Formula  System  Theory  Remark  Core-level C 1s binding-energy shift (relative to C bonded to H, 2 C and Sc in gaseous ScCp3) [eV]
α-cristobalite SiO2(101) with 4.9 single silanols per nm²  C atom (bonded to H, 2 C and Sc; C-C 1.41 Å, C-Sc 2.49 Å; one of 10 alike) of intact adsorbed ScCp3, coverage 0.61 per nm²  HSE06 ΔSCF on r2SCAN+rVV10 geometries  not checked against measurements; partly dissociated, with a bond stretched by over 18%  -0.28